When TaRaAsO₅ in #62 is calculated with DFT (r2SCAN), the total magnetic moment per atom is 0.0 Bohr magnetons per atom. When a (001) slab of CoBaLiGe in #11 (non-spin-polarized) is calculated with DFT (PBE), the specific surface energy is 0.3 J m⁻². When PtLi₂ in #191 is calculated with DFT (PBE), the total magnetic moment per atom is 0.0 Bohr magnetons per atom. When cubic-phase GaN containing 10^15 magnesium atoms/cm³ and 10^19 indium atoms/cm³, grown in 10^0 bar of hydrogen at 1050 °C (anion share 1) and subsequently heat-treated at 1050 °C is calculated with VASP (PBEsol with hybrid band edges) (remark: hydrogen from H2 or its compound with the anion, whichever gives it the lower chemical potential), the acceptor ionization energy E_A is 0.127 eV. When PdNa₂Cl₆ in #162 is calculated with vdW-DF-cx, the total magnetic moment per atom is 0.0 Bohr magnetons per atom. We ran DFT (r2SCAN) on KClF₆ in #166 and found that its total magnetic moment per atom is 0.0 Bohr magnetons per atom. We ran DFT (PBE) on a (100) slab of B19 Mg₀.₅Cd₀.₅ and found that its specific surface energy is 0.5 J m⁻². We ran DFT (PBE) on a (112̄1) slab of Rh₃BaB₂ in #191 and found that its specific surface energy is 1.1 J m⁻². We ran DFT (r2SCAN) on chalcopyrite ZnSiAs2 in I-42d and found that its total magnetic moment per atom is 0.0 Bohr magnetons per atom. When Ge3O5F2 in Immm is calculated with r2SCAN+rVV10, the total magnetic moment per atom is 0.0 Bohr magnetons per atom. When cubic perovskite SrLiF₃ is calculated with r2SCAN+rVV10, the total magnetic moment per atom is 0.0 Bohr magnetons per atom. When H in W–20 ppm Os at 280 °C is calculated with DFT (PBE), the diffusion barrier is 0.159 eV and the binding energy at the trapping site is 0.0740 eV.